Computed values

baddeleyite (zirconium oxide), v_{O}-Mg_{Zr} complex, charge -1, spin 1/2, on the O site with 3 Zr at a mean 2.09 Å, about C1 symmetry, nucleus: O with 3 Zr at 2.09 to 2.24 Å and 1 Mg at 2.36 Å, 4.46 Å from the atom with the most spin; DD-PBE0 on HSE06 geometries; isotropic ¹⁷O hyperfine constant A_iso: -8.79 MHz; anisotropic ¹⁷O hyperfine coupling constant b (A∥ = a + 2b): -3.90 MHz; ¹⁷O quadrupolar coupling constant C_Q: 1.32 MHz; local spin population from Voronoi analysis: 0.047 electrons
monoclinic hafnium dioxide, Cu_{i}-N_{O} complex, charge -1, spin 1/2, on the O site with 4 Hf at a mean 2.20 Å, about C1 symmetry, nucleus: O with 1 Cu at 1.97 Å and 3 Hf at 2.10 to 2.20 Å, 1.97 Å from the atom with the most spin; DD-PBE0 on HSE06 geometries (remark: this charge is never the stable one); isotropic ¹⁷O hyperfine constant A_iso: -22.9 MHz; anisotropic ¹⁷O hyperfine coupling constant b (A∥ = a + 2b): -10.5 MHz; ¹⁷O quadrupolar coupling constant C_Q: -1.82 MHz; local spin population from Voronoi analysis: 0.064 electrons